Compound	Space group	Theory	⟨d_NN⟩ (Au site, 4-fold coordination) [Å]
Au2Ga3AlP6	Cm	PBE	2.429